Simulation summary

HSE06 + transition-state theory with a kT/h prefactor predicts that O vacancy near the amorphous SiO2/amorphous InGaZnO4 interface (model 2) (5.3 Å into the amorphous SiO2 from interface 2, total charge +1, reaction: among the atoms of Si-H-Si, a step that breaks O-Si and Si-H and forms Si-Si and O-H) (remark: one path at one site in one model; a more direct path may be much lower; an end point may not be fully relaxed; may include a change elsewhere in the stack; more than one step, with one saddle converged; the products have a lower arrangement; not checked against measurements) has a log10 of the zero-point-corrected reverse rate per second (at 125 °C) of -3.7 and a log10 of the zero-point-corrected reverse rate per second (at 400 °C) of 3.3.

HSE06 + transition-state theory with a kT/h prefactor gives an O_3≡Si• defect near the interface of SiO2 on the polar faces of 4H-SiC (4.6 Å into the amorphous SiO2 from interface 1, the Si face, (0001), of 4H-SiC against SiO2, total charge 0, reaction: Si• + NH3 → Si-NH2 + H) (remark: one path at one site in one model; the bonds that change differ from those named; not checked against measurements) a log10 of the zero-point-corrected reverse rate per second (at 125 °C) of 5.4 and a log10 of the zero-point-corrected reverse rate per second (at 400 °C) of 8.7.

HSE06 + transition-state theory with a kT/h prefactor predicts that Si DB with N_2O backbonding near the Si2N2O/Si(001) interface (3.5 Å into the amorphous Si2N2O from interface 1, total charge 0, reaction: Si• + HCl → Si-Cl + H) (remark: one path at one site in one model; an end point may not be fully relaxed; more than one step, with one saddle converged; the products have a lower arrangement; not checked against measurements) has a log10 of the zero-point-corrected reverse rate per second (at 125 °C) of 11.0 and a log10 of the zero-point-corrected reverse rate per second (at 400 °C) of 12.0.

HISS + transition-state theory with a kT/h prefactor gives an O vacancy near the interface of orthorhombic Hf0.5Zr0.5O2(100) on amorphous Al2O3 (0.7 Å into the amorphous Al2O3 from interface 1, total charge +2, reaction: H in the O vacancy + H on a nearby anion → the vacancy + H2) (remark: one path at one site in one model; not checked against measurements) a log10 of the zero-point-corrected reverse rate per second (at 125 °C) of 10.0 and a log10 of the zero-point-corrected reverse rate per second (at 400 °C) of 11.4.

RPBE + transition-state theory with a kT/h prefactor gives a near-interface N-Si2 dangling bond in the Si3N4/Si(001) system (3.1 Å into the amorphous Si3N4 from interface 1, total charge 0, reaction: N• + H2 → N-H + H) (remark: one path at one site in one model; the products have a lower arrangement; not checked against measurements) a log10 of the zero-point-corrected reverse rate per second (at 125 °C) of 9.8 and a log10 of the zero-point-corrected reverse rate per second (at 400 °C) of 11.3.

HSE06 + transition-state theory with a kT/h prefactor predicts that a regular Al-O bond near the interface of Al2O3 on As-terminated In0.5Ga0.5As(001) (1.0 Å into the amorphous Al2O3 from interface 1, the upper As-terminated (001) face of In0.5Ga0.5As against Al2O3, total charge 0, reaction: Al-O + H2O → Al-OH + H-O) (remark: one path at one site in one model; the bonds that change differ from those named; not checked against measurements) has a log10 of the zero-point-corrected reverse rate per second (at 125 °C) of -19.6 and a log10 of the zero-point-corrected reverse rate per second (at 400 °C) of -6.1.

HSE06 + transition-state theory with a kT/h prefactor gives an N dangling bond (backed by two Si) near the interface of nitrided SiO2 on Si0.75Ge0.25(110) strained to Si (0.3 Å into the amorphous SiO2 from interface 2, total charge 0, reaction: N• + H2 → N-H + H) (remark: one path at one site in one model; the released atom ends up bonded, not free; not checked against measurements) a log10 of the zero-point-corrected reverse rate per second (at 125 °C) of -4.5 and a log10 of the zero-point-corrected reverse rate per second (at 400 °C) of 2.9.

RPBE + transition-state theory with a kT/h prefactor gives a near-interface N dangling bond back-bonded to two Si for Si3N4 on polar Al0.25Ga0.75N faces (5.5 Å into the amorphous Si3N4 from interface 1, the metal face, (0001), of Al0.25Ga0.75N against Si3N4, total charge 0, reaction: N• + H2 → N-H + H) (remark: one path at one site in one model; the released atom ends up bonded, not free; not checked against measurements) a log10 of the zero-point-corrected reverse rate per second (at 125 °C) of 0.7 and a log10 of the zero-point-corrected reverse rate per second (at 400 °C) of 5.9.

r²SCAN+rVV10 + transition-state theory with a kT/h prefactor gives a regular Si-Si bond near the interface of SiO2 on Si0.5Ge0.5(001) strained to Si (1.6 Å into the Si0.5Ge0.5 from interface 1, total charge 0, reaction: Si-Si + HF → Si-F + H-Si) (remark: one path at one site in one model; the products have a lower arrangement; not checked against measurements) a log10 of the zero-point-corrected reverse rate per second (at 125 °C) of -7.1 and a log10 of the zero-point-corrected reverse rate per second (at 400 °C) of 1.3.

HISS + transition-state theory with a kT/h prefactor predicts that V_N near the Si3N4/GaN interface on the polar faces of GaN (3.9 Å into the GaN from interface 1, the Ga face, (0001), of GaN against Si3N4, total charge +2, reaction: H in the N vacancy → the vacancy + H on a nearby anion) (remark: one path at one site in one model; a higher saddle may be missing; the products have a lower arrangement; not checked against measurements) has a log10 of the zero-point-corrected reverse rate per second (at 125 °C) of -0.8 and a log10 of the zero-point-corrected reverse rate per second (at 400 °C) of 5.1.

HISS + transition-state theory with a kT/h prefactor gives a Si dangling bond (backed by two O and one Si) near the interface of SiO2 on Si(110) (1.4 Å into the amorphous SiO2 from interface 1, total charge 0, reaction: Si• + H2O → Si-OH + H) (remark: one path at one site in one model; the released atom ends up bonded, not free; an end point may not be fully relaxed; more than one step, with one saddle converged; not checked against measurements) a log10 of the zero-point-corrected reverse rate per second (at 125 °C) of -1.2 and a log10 of the zero-point-corrected reverse rate per second (at 400 °C) of 4.8.

HSE06 + transition-state theory with a kT/h prefactor predicts that the oxygen monovacancy in the near-interface region of HfO2/SiO2 on (001) Si0.75Ge0.25 under Si-matched in-plane strain (1.2 Å into the amorphous SiO2 from interface 1, the upper (001) face of Si0.75Ge0.25 against SiO2, total charge +1, reaction: among the atoms of Si-H-Si, a step that breaks Si-H and forms O-H) (remark: one path at one site in one model; a more direct path may be much lower; the products have a lower arrangement; not checked against measurements) has a log10 of the zero-point-corrected reverse rate per second (at 125 °C) of -0.2 and a log10 of the zero-point-corrected reverse rate per second (at 400 °C) of 5.4.

RPBE + transition-state theory with a kT/h prefactor predicts that host Zn-O bond close to the interface of an amorphous HfO2 film on amorphous InGaZn4O7 (0.2 Å into the amorphous HfO2 from interface 1, total charge 0, reaction: Zn-O + H2 → Zn-H + H-O) (remark: one path at one site in one model; an end point may not be fully relaxed; not checked against measurements) has a log10 of the zero-point-corrected reverse rate per second (at 125 °C) of 1.4 and a log10 of the zero-point-corrected reverse rate per second (at 400 °C) of 6.3.

HISS + transition-state theory with a kT/h prefactor predicts that a Ga dangling bond back-bonded to three N atoms near the Al2SiO5/GaN(0001) interface (0.9 Å into the GaN from interface 1, the Ga face, (0001), of GaN against Al2SiO5, total charge +1, reaction: Ga-H + H on an anion → bare Ga + H2) (remark: one path at one site in one model; not checked against measurements) has a log10 of the zero-point-corrected reverse rate per second (at 125 °C) of 10.4 and a log10 of the zero-point-corrected reverse rate per second (at 400 °C) of 11.6.

HISS + transition-state theory with a kT/h prefactor predicts that V_O defect in the interface region of a-HfO2 on a-InGaZnO4 (1.5 Å into the amorphous HfO2 from interface 2, total charge 0, reaction: the O vacancy + H2 → 2 H on its cations) (remark: one path at one site in one model; not checked against measurements) has a log10 of the zero-point-corrected reverse rate per second (at 125 °C) of -2.8 and a log10 of the zero-point-corrected reverse rate per second (at 400 °C) of 3.9.

HISS + transition-state theory with a kT/h prefactor predicts that V_O defect in the interface region of a-HfO2 on a-In3GaZn2O8 (1.2 Å into the amorphous In3GaZn2O8 from interface 1, total charge +1, reaction: H in the O vacancy → the vacancy + H on a nearby anion) (remark: one path at one site in one model; the products have a lower arrangement; not checked against measurements) has a log10 of the zero-point-corrected reverse rate per second (at 125 °C) of 5.2 and a log10 of the zero-point-corrected reverse rate per second (at 400 °C) of 8.6.

HSE06 + transition-state theory with a kT/h prefactor gives a Ge dangling bond (backed by three Ge) near the interface of GeO2 on Ge(001) (1.5 Å into the Ge from interface 2, total charge 0, reaction: Ge-H → bare Ge + H in a nearby bond) (remark: one path at one site in one model; may include a change elsewhere in the stack; more than one step, with one saddle converged; the products have a lower arrangement; not checked against measurements) a log10 of the zero-point-corrected reverse rate per second (at 125 °C) of 6.5 and a log10 of the zero-point-corrected reverse rate per second (at 400 °C) of 9.3.

r²SCAN+rVV10 + transition-state theory with a kT/h prefactor gives host Si-O bond close to the interface of an amorphous HfO2 film on amorphous SiO2 (1.3 Å into the amorphous SiO2 from interface 1, total charge 0, reaction: Si-O + H2 → Si-H + H-O) (remark: one path at one site in one model; the products have a lower arrangement; not checked against measurements) a log10 of the zero-point-corrected reverse rate per second (at 125 °C) of 2.9 and a log10 of the zero-point-corrected reverse rate per second (at 400 °C) of 7.2.

HSE06 + transition-state theory with a kT/h prefactor gives V_O defect in the interface region of a-Al2O3 on a-InGa3Zn2O8 (2.3 Å into the amorphous InGa3Zn2O8 from interface 2, total charge +1, reaction: H in the O vacancy → the vacancy + H on a nearby anion) (remark: one path at one site in one model; the products have a lower arrangement; not checked against measurements) a log10 of the zero-point-corrected reverse rate per second (at 125 °C) of 5.4 and a log10 of the zero-point-corrected reverse rate per second (at 400 °C) of 8.7.

HISS + transition-state theory with a kT/h prefactor predicts that a regular Al-O bond near the interface of amorphous Al2O3 on β-Ga2O3(-201) (1.7 Å into the amorphous Al2O3 from interface 1, total charge 0, reaction: among the atoms of Al-O + H2, a step that breaks Al-O and forms Al-H) (remark: one path at one site in one model; a more direct path may be much lower; an end point may not be fully relaxed; not checked against measurements) has a log10 of the zero-point-corrected reverse rate per second (at 125 °C) of 7.5 and a log10 of the zero-point-corrected reverse rate per second (at 400 °C) of 10.0.

HISS + transition-state theory with a kT/h prefactor predicts that Si_2O≡Si dangling bond near the Si(001)/HfSiO4 interface (0.6 Å into the Si from interface 2, the lower (001) face of Si against HfSiO4, total charge 0, reaction: Si• + H2O → Si-OH + H) (remark: one path at one site in one model; the bonds that change differ from those named; the released atom ends up bonded, not free; the products have a lower arrangement; not checked against measurements) has a log10 of the zero-point-corrected reverse rate per second (at 125 °C) of 3.0 and a log10 of the zero-point-corrected reverse rate per second (at 400 °C) of 7.3.

HSE06+D3(BJ) + transition-state theory with a kT/h prefactor predicts that a regular Al-Sn bond near the interface of amorphous Al2O3 on SnO(001) (0.7 Å into the SnO from interface 1, total charge 0, reaction: Al-Sn + H2 → Al-H + H-Sn) (remark: one path at one site in one model; not checked against measurements) has a log10 of the zero-point-corrected reverse rate per second (at 125 °C) of 9.7 and a log10 of the zero-point-corrected reverse rate per second (at 400 °C) of 11.2.

RPBE + transition-state theory with a kT/h prefactor predicts that host Zn-O bond close to the interface of an amorphous Al2O3 film on amorphous In3GaZn2O8 (0.6 Å into the amorphous In3GaZn2O8 from interface 2, total charge 0, reaction: Zn-O + H2 → Zn-H + H-O) (remark: one path at one site in one model; may include a change elsewhere in the stack; not checked against measurements) has a log10 of the zero-point-corrected reverse rate per second (at 125 °C) of 1.2 and a log10 of the zero-point-corrected reverse rate per second (at 400 °C) of 6.2.

HSE06 + transition-state theory with a kT/h prefactor gives an O vacancy near the interface of amorphous HfO2 on amorphous In2O3 (2.0 Å into the amorphous HfO2 from interface 1, total charge 0, reaction: the O vacancy + H2 → 2 H on its cations) (remark: one path at one site in one model; the H2 is bound to the site; more than one step, with one saddle converged; not checked against measurements) a log10 of the zero-point-corrected reverse rate per second (at 125 °C) of -2.3 and a log10 of the zero-point-corrected reverse rate per second (at 400 °C) of 4.1.

r²SCAN + transition-state theory with a kT/h prefactor gives a regular O atom near the interface of amorphous Al2O3 on amorphous InGaZnO4 (2.4 Å into the amorphous InGaZnO4 from interface 1, total charge +1, reaction: O-H → H on another O, sought towards the channel's middle) (remark: one path at one site in one model; may include a change elsewhere in the stack; an end point may not be fully relaxed; the products have a lower arrangement; not checked against measurements) a log10 of the zero-point-corrected reverse rate per second (at 125 °C) of 10.3 and a log10 of the zero-point-corrected reverse rate per second (at 400 °C) of 11.6.

HSE06 + transition-state theory with a kT/h prefactor predicts that V_O defect in the interface region of a-HfO2 on a-Al2O3 (1.9 Å into the amorphous HfO2 from interface 1, total charge 0, reaction: the O vacancy + H2 → 2 H on its cations) (remark: one path at one site in one model; not checked against measurements) has a log10 of the zero-point-corrected reverse rate per second (at 125 °C) of -4.3 and a log10 of the zero-point-corrected reverse rate per second (at 400 °C) of 3.0.

r²SCAN+rVV10 + transition-state theory with a kT/h prefactor predicts that regular silicon-silicon bond near the interface of Si4O5N2 on Si(001) (0.1 Å into the amorphous Si4O5N2 from interface 2, total charge 0, reaction: Si-Si + HF → Si-F + H-Si) (remark: one path at one site in one model; not checked against measurements) has a log10 of the zero-point-corrected reverse rate per second (at 125 °C) of 1.2 and a log10 of the zero-point-corrected reverse rate per second (at 400 °C) of 6.2.

HISS + transition-state theory with a kT/h prefactor gives DB_In (back bonds to 2 P + 1 O) near the Al2O3/InP interface on the In-terminated (001) face of InP (0.4 Å into the InP from interface 2, the lower cation-terminated (001) face of InP against Al2O3, total charge 0, reaction: In• + H2O → In-OH + H) (remark: one path at one site in one model; the released atom ends up bonded, not free; the products have a lower arrangement; not checked against measurements) a log10 of the zero-point-corrected reverse rate per second (at 125 °C) of 7.6 and a log10 of the zero-point-corrected reverse rate per second (at 400 °C) of 10.0.

r²SCAN + transition-state theory with a kT/h prefactor gives regular O atom near the a-HfO2/a-InGa3Zn2O8 interface (1.0 Å into the amorphous HfO2 from interface 1, total charge +1, reaction: O-H → H on another O, sought towards the channel's middle) (remark: one path at one site in one model; not checked against measurements) a log10 of the zero-point-corrected reverse rate per second (at 125 °C) of 10.8 and a log10 of the zero-point-corrected reverse rate per second (at 400 °C) of 11.9.

r²SCAN + transition-state theory with a kT/h prefactor predicts that the •Si≡Si3 defect near the HfO2/Si(001) interface (0.6 Å into the Si from interface 1, the upper (001) face of Si against HfO2, total charge 0, reaction: Si-H → bare Si + H in a nearby bond) (remark: one path at one site in one model; the products have a lower arrangement; the same calculation in HSE06 missed its lab check) has a log10 of the zero-point-corrected reverse rate per second (at 125 °C) of 6.7 and a log10 of the zero-point-corrected reverse rate per second (at 400 °C) of 9.5.

RPBE + transition-state theory with a kT/h prefactor predicts that an O vacancy near the interface of orthorhombic Hf0.5Zr0.5O2(100) on amorphous SiO2 (1.8 Å into the amorphous SiO2 from interface 1, total charge 0, reaction: Si-Si + H2 → Si-H + H-Si) (remark: one path at one site in one model; the products have a lower arrangement; not checked against measurements) has a log10 of the zero-point-corrected reverse rate per second (at 125 °C) of -8.7 and a log10 of the zero-point-corrected reverse rate per second (at 400 °C) of 0.4.

HSE06 + transition-state theory with a kT/h prefactor predicts that an N dangling bond (backed by two Al and one Ga) near the interface of SiO2 on the polar faces of Al0.25Ga0.75N (0.8 Å into the Al0.25Ga0.75N from interface 2, the N face, (000-1), of Al0.25Ga0.75N against SiO2, total charge 0, reaction: N• + H2 → N-H + H) (remark: one path at one site in one model; not checked against measurements) has a log10 of the zero-point-corrected reverse rate per second (at 125 °C) of 5.4 and a log10 of the zero-point-corrected reverse rate per second (at 400 °C) of 8.7.